When a surface Hf atom (bonded to 5 O and N, and to Cl of the adsorbate; 1.2 Å below the adsorbate-free surface's top heavy atom) beside intact adsorbed MoO2Cl2 on amine-functionalized monoclinic HfO₂(001) bearing 3.8 bridging NH₂ and 3.8 bridging OH groups per square nanometer (0.95 nm⁻² coverage) is calculated with r²SCAN ΔSCF on r²SCAN+rVV10 geometries (remark: its lab check passed, but had no case like this; the surface is metastable, as it has a lower form; less sure for a transition metal in a compound), the core-level Hf 4f7/2 binding-energy shift (relative to the substrate's own line) is 0.04 eV, the initial-state part of the Hf 4f7/2 shift (relative to the substrate's own line) is -0.01 eV and the final-state (screening) part of the Hf 4f7/2 shift (relative to the substrate's own line) is 0.05 eV.